Computed values

At the r²SCAN level, InB3N4 (Amm2) (+1.5% biaxial strain in the (010) plane, other dimensions held) shows a hole mass (harmonic mean over directions) of 0.581 m_e, an energy relative to the unstrained cell of 8.039 meV/atom and a mean in-plane stress, positive in tension of 8.968 GPa.